First-principles data

Formula	System	Functional	Remark	C_Q(⁷¹Ga) [MHz]
amorphous InGaZnO4 (cooled at 3 K/ps)	Ga atom (bonded to 4 O; 2.97 Å from the defect) at an O vacancy holding one H (charge +1; as H on metal; the missing O was bonded to 2 In and 1 Zn; nearest metals Zn at 2.1 Å, In at 2.1 Å, In at 2.1 Å, Ga at 3.0 Å and Zn at 3.5 Å)	HSE06 on r2SCAN geometries	such values missed their lab check; a learned potential made the glass; the sign means little, as η is near 1	-19.3